Calculated properties

Compound  Symmetry  System  Theory  Lowest optical phonon at the zone centre (negative if imaginary) [cm⁻¹]
CuCo2  C2/m  -  PET-OMat-S (machine-learned potential)  119.5
barium silicide (Ba₂Si)  Fm-3m  -  r²SCAN  77.18
potarite (PdHg)  -  +4.5% biaxial strain in the (001) plane, other dimensions held  PET-OMat-S (machine-learned potential)  87.33
copper oxide (CuO)  P4₂/mmc  +2.4% uniaxial strain along [001]  PBE  172.7
Ba2PCl  R-3m  +3% biaxial strain in the (10-10) plane  PBEsol  65.80
Mg3P2  P-3m1  -  PET-OMat-S (machine-learned potential)  143.6
barium lead tin oxide (Ba₂PbSnO₆)  P4/mmm  -  SevenNet-l3i5 (machine-learned potential)  70.46
L12 FePd₃  -  -  CHGNet 0.3.0 (machine-learned potential)  92.89